Task: estimate the HSE06 without spin-orbit coupling, at 300 K result for Sr2GaTaO6 (I4/m) (carriers: electrons).
Answer: density-of-states mass of the electrons in HSE06 without spin-orbit coupling 2.82 mₑ

Task: estimate the HSE06 without spin-orbit coupling, at 300 K result for Ta2BiO6F (Imma) (carriers: electrons).
Answer: density-of-states mass of the electrons in HSE06 without spin-orbit coupling 0.62 mₑ